Computed values

Formula  System  Theory  Remark  Result
amorphous HfO2 on amorphous Al2O3  model's 51 O atoms bonded to three Al in the amorphous Al2O3 in a stack  PBEsol on HSE06 geometries  atoms' shifts narrowly missed their lab check; one small model of the interface  average initial-state O 1s core-level shift relative to the mean binding energy inside the amorphous Al2O3 0.01 eV; lowest value of the initial-state O 1s core-level shift (CLS) with the mean line inside the a-Al2O3 layer taken as zero -0.87 eV; highest initial-state O 1s binding energy shift with respect to the average inside the a-Al2O3 0.81 eV
amorphous 1:4:1 indium-gallium-zinc oxide  12 O atoms (those within 4 Å of the defect) at an O vacancy (charge 0; the missing O was bonded to 3 Ga; nearest metals Ga at 2.2 Å, Ga at 2.3 Å, Ga at 2.3 Å, Zn at 2.8 Å and Ga at 3.1 Å)  r²SCAN  not checked against measurements; a learned potential made the glass; includes a lasting rearrangement of the glass  mean initial-state chemical shift in O 1s binding energy with respect to the same sites in the defect-free host -0.04 eV
amorphous InGaO_x (In/Ga = 1/1)  12 O atoms (those within 4 Å of the defect) at an O vacancy holding one H (charge +1; as H on metal; the missing O was bonded to 3 Ga; nearest metals Ga at 1.7 Å, Ga at 2.0 Å, Ga at 2.3 Å, Ga at 3.3 Å and In at 3.5 Å)  r²SCAN  not checked against measurements; a learned potential made the glass; without the cell's charged background, about 0.2 eV higher per unit of positive charge  mean initial-state chemical shift in O 1s binding energy with respect to the same sites in the defect-free host 0.09 eV